Simulation summary

Sc10As3Se3 (space group P31m), neutral missing scandium atom (VSc) (5-fold site), cell size N_atoms = 48 / SCAN+rVV10 / density of states within about 0.4 eV of the Fermi level: 0.691 states/eV per atom
TiMn2O6 (space group P-31m), neutral O vacancy, 27-atom cell / HSE06 (remark: not the ground state) / theoretical widest gap near the Fermi level: 2.077 eV / theoretical gap between filled and empty levels: 2.077 eV / net spin moment of the cell: 20 μB / largest spin moment on one atom: 3.637 μB
Na3BrI2 (space group I4/mmm), (1 1 0) facet, 6.3 Å thick / r²SCAN / ionization potential: 6.51 eV
Mn3Sn2, (10-11) film, about 9 Å thick / HSE06 (remark: not the ground state; doubtful: the result may owe much to the strain of another method's geometry) / work function: 4.46 eV
SnSc2O2 (space group I4/mmm) / MACE-MPA-0 (machine-learned potential) / elastic constant C44: 12.47 GPa / Poisson's ratio (Hill average): 0.291
Bi2GaIn8 (space group Immm), (0 0 1) facet, 8.1 Å thick / vdW-DF3-opt1 / work function: 4.35 eV
MnTiS4 (space group P2/m), sheet, 1-layer-thick film / r2SCAN+rVV10 / net magnetic moment: 0.50 μB per atom
In3Au2 (space group P-3m1) / vdW-DF-cx (remark: doubtful: it includes the strain energy of another functional's geometry) / formation energy: -0.15 eV per atom
Al5NiMo2 (space group P4/mmm), neutral missing nickel atom (VNi), 32-atom cell, chemical potentials of the pure elements / HSE06 (remark: doubtful: it includes the strain energy of another functional's geometry) / formation energy: 0.20 eV
KHg4BiAs2 (space group P4mm) / HSE06 (remark: doubtful: it includes the strain energy of another functional's geometry) / energy of mixing from KHg4Bi3 and KHg4As3 in the P4/mmm structure: 28.36 meV/atom
CuBaK2N6O12 (space group Fmmm), neutral barium-on-potassium antisite defect (BaK), 44-atom cell, chemical potentials of the pure elements / N12 (remark: doubtful: it includes the strain energy of another functional's geometry) / formation energy: -2.31 eV
AgPSe (space group Pnma) / PET-OMat-S (machine-learned potential) / formation energy: -0.06 eV per atom